DFT results

- intermediate that forms as the OH⁻ ion splits the In–P bond of an aqueous In(OH)2(H2O)-PH2 cluster used to model InP, no further explicit waters, etchant at 1 mol/L, hydrolysis; at this point: with the bond broken and no new group other than water on the metal: B3LYP-D4/C-PCM In-P distance (bond to the leaving group) 4.016 Å
- the second intermediate in the aqueous cleavage of the In-P bond of In(OH)2(H2O)-PH2 (a cluster model of InP) by HF, 2 further explicit waters, etchant at 1 mol/L, a path on which the metal first binds the new group; at this point: with the bond whole and a new group other than water on the metal: B3LYP-D4/C-PCM In-P distance (bond to the leaving group) 2.788 Å, In-F distance (new bond) 2.089 Å, angle between the new bond and the bond to the leaving group 177 degrees